formula, symmetry, functional, E_form [eV per atom], experiment
rhombohedral Y2Bi12ScIrO24, "R-3, no. 148", r2SCAN, -1.69, -
tetragonal Cs4TeO5, "I4, no. 79", r2SCAN+rVV10, -1.61, -
orthorhombic Ni4GeB, "Pnma, no. 62", r2SCAN, -0.26, -
Sr2CoVAsO3, P4/nmm, r2SCAN, -2.21, -
RaAc11Sb4Te8, P4/mmm, r2SCAN+rVV10, -1.72, -
EuCu18In9Ga7HfO36, P3m1, r2SCAN, -1.46, -
trigonal Be3B7N7Te3, "P-3, no. 147", r2SCAN, -1.06, -
Ta3Pd, P4/nmm, r2SCAN, -0.19, -
CsTa16C8P4S8, P-6m2, r2SCAN, -1.02, -
monoclinic manganese(II) metasilicate, "C2/c, no. 15", r2SCAN+U, -2.71, "MnSiO3 (pyroxmangite, P-1): formation enthalpy = -1323 kJ/mol, or -2.7414 eV/atom (298 K)"
monoclinic Pt8Ag14F, "P2/m, no. 10", PBEsol, -0.09, -
FeCoAl2, I4/mmm, r2SCAN, -0.37, -